First-principles data

r2SCAN+rVV10 run on Y3Mg3RuCl (space group P4/nmm) (remark: the magnetic order is undecided) finished: largest local moment = 0.36 μB, volume magnetization μ0M = 0.00 T, absolute spin polarisation at the Fermi level = 0.0 %, min(E_non-FM) − EFM = -1 meV per magnetic atom
r2SCAN+U+rVV10 run on cubic perovskite TlMnCl3 (space group Pm-3m) finished: largest local moment = 4.42 μB, volume magnetization μ0M = 0.00 T, min(E_non-FM) − EFM = -49 meV per magnetic atom; vs lab value: TlMnCl3 (phase not stated): ordered moment 4.7 μB (for Mn, 4.2 K, neutron diffraction)
r2SCAN run on Al1 C2 Mo2 N1 Sc2 (space group P6_3/mmc) (remark: the magnetic order is undecided) finished: largest local moment = 0.13 μB, volume magnetization μ0M = 0.00 T, absolute spin polarisation at the Fermi level = 0.0 %, min(E_non-FM) − EFM = -2 meV per magnetic atom
r2SCAN run on YScSe2 (space group P63/mmc) (remark: the magnetic order is undecided) finished: largest local moment = 0.24 μB, volume magnetization μ0M = 0.11 T, absolute spin polarisation at the Fermi level = 13 %, min(E_non-FM) − EFM = 2 meV per magnetic atom
r2SCAN run on Ca1 O4 Pt2 (space group P4_2/mmc) (remark: the magnetic order is undecided) finished: largest local moment = 0.10 μB, volume magnetization μ0M = 0.07 T, absolute spin polarisation at the Fermi level = 26 %, min(E_non-FM) − EFM = 0.0 meV per magnetic atom
HSE06 run on Ba1 N1 (space group C2/m) finished: largest local moment = 0.17 μB, volume magnetization μ0M = 0.06 T
PBEsol run on Sc3MoAl3Ge2 (space group P-62m) finished: largest local moment = 0.47 μB, volume magnetization μ0M = 0.00 T, absolute spin polarisation at the Fermi level = 0.0 %, min(E_non-FM) − EFM = -10 meV per magnetic atom
r2SCAN run on B6 Co6 Eu1 Ni6 (space group R-3m) (remark: the magnetic order is undecided) finished: largest local moment = 6.65 μB, volume magnetization μ0M = 0.18 T, absolute spin polarisation at the Fermi level = 48 %, min(E_non-FM) − EFM = -3 meV per magnetic atom